{"compound": "the gas-phase dissociative electron attachment e⁻ + Sn(O)H → SnO + H⁻", "method": "r²SCAN-D4//ωB97X-D3(BJ)", "remark": "not checked against measurements", "thermochemical threshold energy at 0 K [eV]": 0.26}
{"compound": "the gas-phase dissociative ionization e⁻ + LaH(NHMe)2 → La(NHMe)2⁺ (rearranged) + H + 2 e⁻", "method": "ωB97M-V//ωB97X-D3(BJ)", "remark": "not checked against measurements", "thermochemical threshold energy at 0 K [eV]": 7.58}